crystal; symmetry; system; method; result
Ca2AlNbO6; No. 12; -; r2SCAN; formation energy -3.28 eV atom⁻¹
Y5Pt2Sb; No. 140; antimony-121 Mössbauer spectra; r2SCAN; "δ(Sb) relative to InSb 1.73 mm/s; Mössbauer quadrupole coupling of antimony -0.21 mm/s; electric field gradient Vzz at Sb 0.47 ×10²¹ V/m²; Sb quadrupolar asymmetry parameter ηQ 0.00"
PoI; No. 12; -; r2SCAN+rVV10; "average QTAIM atomic volume of Po 35.5 Å3; average QTAIM atomic volume of I 46.5 Å3"
Ca3YPd8; No. 160; -; r2SCAN; "R(450 nm) 51 %; R(550 nm) 55 %; R(633 nm) 58 %; R(650 nm) 59 %"
SrZnSi2; No. 63; -; r2SCAN; "average QTAIM atomic volume of Sr 18.6 Å3; average QTAIM atomic volume of Zn 16.3 Å3; average QTAIM atomic volume of Si 23.7 Å3"
Sc6Mg2CN; No. 225; -; r2SCAN; "average partial charge on scandium by Bader partitioning 1.25 e; average partial charge on magnesium by Bader partitioning -1.43 e; average partial charge on carbon by Bader partitioning -2.51 e; average partial charge on nitrogen by Bader partitioning -2.11 e"
NaMnInCl6; P42nm; -; r2SCAN+U+rVV10; "energy above the hull (EAH) 25 meV atom⁻¹; density 3.11 g/cc"
Cm2AuP2O; No. 12; -; r2SCAN; "electric field gradient Vzz at O -0.34 ×10²¹ V/m²; O quadrupolar asymmetry parameter ηQ 0.31; O quadrupolar coupling magnitude 0.211 MHz; highest nuclear quadrupole resonance frequency of oxygen 0.062 MHz"
ZnCo2SbO6; No. 1; -; r2SCAN+U; me* 4.10 mₑ
La10C4I15; No. 2; -; r2SCAN+rVV10; DOS(EF) 0.19 per eV per atom
Cu3Ag3Zn2; No. 6; -; r2SCAN; "per-atom electron population of the occupied Cu(3d) states 9.8; band center ε_3d − EF of occupied Cu states -2.82 eV; per-atom electron population of the occupied Ag(4d) states 9.8; band center ε_4d − EF of occupied Ag states -5.36 eV; per-atom electron population of the occupied Zn(3d) states 10; band center ε_3d − EF of occupied Zn states -7.70 eV"
CaFe4(PO4)4; No. 1; -; r2SCAN+U; "average QTAIM atomic volume of Ca 13.0 Å3; average QTAIM atomic volume of Fe 11.3 Å3; average QTAIM atomic volume of P 2.8 Å3; average QTAIM atomic volume of O 17.8 Å3"
Co2Ni; No. 63; -; r2SCAN; "shortest Co–Co distance 2.43 Å; shortest Ni–Ni distance 2.43 Å"
Mg7Si8O22F2; Pnnm; -; r2SCAN; "stiffness coefficient c11 239 GPa; stiffness coefficient c12 41.1 GPa; stiffness coefficient c13 69.3 GPa; stiffness coefficient c22 130 GPa; stiffness coefficient c23 48.6 GPa; stiffness coefficient c33 191 GPa"
CsCuIrBr6; C2; -; r2SCAN+rVV10; "hole effective density of states (Nv) at 300 K 6.3e+20 cm^-3; E(VB) − E(VB−1) in the spin channel of the valence-band maximum 0.09 eV; energy spacing ΔE between the α- and β-spin valence-band tops 0.12 eV"
Sr3Ir4Sn4; No. 217; -; r2SCAN; "Re(ε) at 633 nm 6.0; absorptive part ε2 of the complex permittivity for 633 nm light 13"